Simulation summary

HSE06 run on trifluorosulfonium tetrafluoroborate ((SF3)(BF4)) (P213, No. 198) finished: calculated electronic band gap = 7.7 eV
r2SCAN run on Cu4CdZnO8 (copper cadmium zinc oxide) (I-4m2, No. 119) finished: modulus of rigidity (G) = 21 GPa, modulus of elasticity in tension = 59 GPa
r2SCAN run on ScNbN2 (scandium niobium nitride) (R-3m, No. 166) finished: calculated density = 6.32 g/cm^3, cohesive energy = 6.74 eV/atom, density of states at the Fermi level = 0.361 per eV per atom
r²SCAN+U run on Ni7O10 (nickel oxide) (P2/m, No. 10) finished: calculated density = 5.56 g/cm^3, energy relative to competing phases = 52 meV/atom
r²SCAN+U run on Ba6SrNi2O9 (barium strontium nickel oxide) (I4mm, No. 107) finished: atomic volume = 18 Å^3/atom
r2SCAN run on Zn2SiO4 (Pc) finished: electronic dielectric constant = 3.01, frequency of the lowest Γ-point optical mode = 100 cm^-1, top of the phonon spectrum at Γ with the LO–TO correction applied = 997 cm^-1, average frequency ω_avg of the polar lattice vibrations = 298 cm^-1
r²SCAN+U run on Pt2TiO4 (I41/amd), (001) surface finished: ionization energy = 7.3 eV
r2SCAN run on SbBO3 (R-3c) finished: calculated density = 4.88 g/cm^3, energy relative to competing phases = 179 meV/atom, cohesive energy = 5.27 eV/atom